First-principles data

Task: estimate the r2SCAN on HSE06 geometries result for Mn_{La} in hexagonal La2O3 (charge +1, spin 3/2, about Cs symmetry, nucleus: La with 7 O at 2.36 to 2.70 Å, 3.95 Å from the atom with the most spin, mean of 2 alike) (remark: this charge is never the stable one).
Answer: spin density integrated over the atom's Voronoi cell 0.001 electrons

Q: What does DFT-HSE06 give for the (F_{O}–Ta_{Hf}) defect complex in HfZrO4 in Pc, No. 7 (polar orthorhombic phase, Hf and Zr in alternate (001) planes, charge -1, spin 1/2, on the O site with 2 Hf and 2 Zr at a mean 2.19 Å, about C1 symmetry, nucleus: F with 2 Zr at 2.16 to 2.33 Å, 1 Hf at 2.21 Å and 1 O at 2.47 Å, part of the defect, 3.08 Å from the atom with the most spin) (remark: this charge is never the stable one)?
A: The spin density integrated over the atom's Voronoi cell is 0.005 electrons and the p-projected spin magnetization within the atom's PAW sphere is 0.001 electrons.

Q: What does DD-PBE0 on HSE06 geometries give for the (F_{O}–In_{Hf}) defect complex in baddeleyite-type HfO2 (charge +1, spin 1/2, on the O site with 3 Hf at a mean 2.08 Å, about C1 symmetry, nucleus: Hf with 7 O at 2.04 to 2.26 Å, 2.26 Å from the atom with the most spin)?
A: The spin density integrated over the atom's Voronoi cell is -0.011 electrons.

Q: What does DFT-HSE06 give for the (Bi_{Si}–V_{Si}) defect complex in Si-I (charge -1, spin 1, about C3v symmetry, nucleus: Si with 3 Si at 2.34 Å and 1 Bi at 2.71 Å, 4.51 Å from the atom with the most spin, mean of 3 alike)?
A: The spin density integrated over the atom's Voronoi cell is 0.051 electrons, the spin-up minus spin-down s occupation in the atom's PAW sphere is 0.004 electrons and the p-projected spin magnetization within the atom's PAW sphere is 0.021 electrons.

Q: What does DFT-HSE06 give for the (F_{O}–F_{O}) defect complex in monoclinic ZrO2 in P21/c, No. 14 (charge +1, spin 1/2, on the O site with 3 Zr at a mean 2.09 Å and the O site with 3 Zr at a mean 2.09 Å, about C1 symmetry, nucleus: Zr with 7 O at 2.07 to 2.30 Å, 3.33 Å from the atom with the most spin)?
A: The spin density integrated over the atom's Voronoi cell is 0.043 electrons, the spin-up minus spin-down s occupation in the atom's PAW sphere is 0.003 electrons and the d-projected spin magnetization within the atom's PAW sphere is 0.029 electrons.

Q: What does DFT-HSE06 give for the (Mg_{Si}–Ti_{Si}) defect complex in 4H-SiC in P63mc, No. 186 (4H polytype, charge -1, spin 1/2, on the quasi-cubic site of Si and the quasi-cubic site of Si, about C1 symmetry, nucleus: Si with 4 C at 1.85 to 1.88 Å, 1.85 Å from the atom with the most spin)?
A: The spin density integrated over the atom's Voronoi cell is 0.002 electrons, the spin-up minus spin-down s occupation in the atom's PAW sphere is -0.003 electrons, the p-projected spin magnetization within the atom's PAW sphere is -0.006 electrons and the d-projected spin magnetization within the atom's PAW sphere is 0.010 electrons.

Q: What does r2SCAN on HSE06 geometries give for the (Al_{Sn}–Nb_{Sn}) defect complex in rutile SnO2 (charge +1, spin 1/2, about Cs symmetry, nucleus: Sn with 6 O at 2.07 to 2.08 Å, 4.61 Å from the atom with the most spin)?
A: The spin density integrated over the atom's Voronoi cell is -0.001 electrons.

Q: What does r2SCAN on HSE06 geometries give for the (O_{P}–H_{i}) defect complex in zinc-blende GaP in F-43m, No. 216 (charge +1, spin 1/2, about Cs symmetry, nucleus: P with 4 Ga at 2.34 to 2.36 Å, 2.34 Å from the atom with the most spin) (remark: this charge is never the stable one)?
A: The spin density integrated over the atom's Voronoi cell is 0.043 electrons.

Q: What does DD-PBE0 on HSE06 geometries give for the (V_{Y}–H_{i}) defect complex in bixbyite Y2O3 (charge -1, spin 1/2, on the Y site with 6 O at a mean 2.28 Å, about C1 symmetry, nucleus: Y with 6 O at 2.21 to 2.35 Å, 2.34 Å from the atom with the most spin) (remark: this charge is never the stable one)?
A: The spin density integrated over the atom's Voronoi cell is -0.007 electrons.

Q: What does DD-PBE0 on HSE06 geometries give for the (S_{P}–V_{In}) defect complex in zinc-blende InP in F-43m, No. 216 (charge 0, spin 1, about Cs symmetry, nucleus: In with 4 P at 2.54 to 2.56 Å, 2.55 Å from the atom with the most spin, mean of 2 alike) (remark: the ground state is unsure)?
A: The spin density integrated over the atom's Voronoi cell is 0.004 electrons.

Task: estimate the DFT-HSE06 result for the (Se_{As}–V_{Ga}) defect complex in zinc-blende GaAs (charge -1, spin 1/2, about Cs symmetry, nucleus: Ga with 4 As at 2.43 to 2.48 Å, 2.43 Å from the atom with the most spin, mean of 2 alike) (remark: probably depends on the cell's size).
Answer: spin density integrated over the atom's Voronoi cell 0.008 electrons, spin-up minus spin-down s occupation in the atom's PAW sphere -0.002 electrons, p-projected spin magnetization within the atom's PAW sphere 0.002 electrons and d-projected spin magnetization within the atom's PAW sphere 0.004 electrons

Q: What does PBEsol on HSE06 geometries give for Ni_{B} in cubic BN (charge +1, spin 1, about Cs symmetry, nucleus: Ni with 4 N at 1.77 Å, part of the defect and with the most spin)?
A: The spin density integrated over the atom's Voronoi cell is 1.027 electrons.

Q: What does DD-PBE0 on HSE06 geometries give for the (Y_{Ge}–Y_{Ge}) defect complex in quartz-type GeO2 (charge -1, spin 1/2, about C1 symmetry, nucleus: Y with 7 O at 2.09 to 3.01 Å, part of the defect, 4.74 Å from the atom with the most spin) (remark: this charge is never the stable one)?
A: The spin density integrated over the atom's Voronoi cell is 0.002 electrons.

Q: What does PBEsol on HSE06 geometries give for the (S_{O}–Zr_{Si}) defect complex in α-quartz SiO2 in P3221, No. 154 (charge +3, spin 1/2, about C1 symmetry, nucleus: Si with 3 O at 1.59 Å and 1 S at 2.34 Å, 2.34 Å from the atom with the most spin)?
A: The spin density integrated over the atom's Voronoi cell is 0.002 electrons.

Task: estimate the r2SCAN on HSE06 geometries result for Rh_{i} in β-Si3N4 (charge +2, spin 1/2, about Ci symmetry, nucleus: Si with 4 N at 1.70 to 1.78 Å, 2.84 Å from the atom with the most spin, mean of 2 alike).
Answer: spin density integrated over the atom's Voronoi cell -0.001 electrons

Task: estimate the DFT-HSE06 result for Ni_{Si} in sinoite (Si2N2O) (charge 0, spin 2, about C1 symmetry, nucleus: Si with 1 O at 1.61 Å and 3 N at 1.71 to 1.76 Å, 3.1 Å from the atom with the most spin).
Answer: spin density integrated over the atom's Voronoi cell 0.004 electrons, spin-up minus spin-down s occupation in the atom's PAW sphere -0.003 electrons, p-projected spin magnetization within the atom's PAW sphere -0.007 electrons and d-projected spin magnetization within the atom's PAW sphere 0.006 electrons

Task: estimate the DFT-HSE06 result for Si on Hf's site next to Si on Hf's site in HfSiO4 in I41/amd (charge -1, spin 1/2, about C1 symmetry, nucleus: Si with 4 O at 1.60 to 1.68 Å, part of the defect, 2.89 Å from the atom with the most spin) (remark: this charge is never the stable one).
Answer: spin density integrated over the atom's Voronoi cell 0.034 electrons, spin-up minus spin-down s occupation in the atom's PAW sphere -0.001 electrons and d-projected spin magnetization within the atom's PAW sphere 0.003 electrons

Task: estimate the DFT-HSE06 result for the (Ga_{Al}–Y_{Al}) defect complex in alpha-Al2O3 in R-3c, No. 167 (charge -1, spin 1/2, about C1 symmetry, nucleus: Y with 6 O at 2.03 to 2.34 Å, part of the defect, 2.75 Å from the atom with the most spin) (remark: this charge is never the stable one).
Answer: spin density integrated over the atom's Voronoi cell 0.070 electrons, spin-up minus spin-down s occupation in the atom's PAW sphere 0.005 electrons, p-projected spin magnetization within the atom's PAW sphere 0.014 electrons, d-projected spin magnetization within the atom's PAW sphere 0.065 electrons and f-orbital spin population in the atom's PAW sphere 0.009 electrons